Simulation summary

[LDA] monolayer Ga2Se3 in the α-In2Se3 structure, at +4% biaxial strain, in a form with both metals fourfold, on the polar form's lattice (remark: not checked against measurements): total-energy difference E − E(polar) = 34.04 meV per 5-atom cell
[LDA] 1L Ga2Se2Te (α-In2Se3 prototype, bottom→top Se-Ga-Se-Ga-Te), the polar form is the one with its fourfold metal below, in a form that is polar, but stacked as AbBaC, on the polar form's lattice (remark: not checked against measurements; rough, as the gap is nearly or fully closed; the gap closes away from the polar form, so it's sensitive to the k-mesh): total-energy difference E − E(polar) = 18.82 meV per 5-atom cell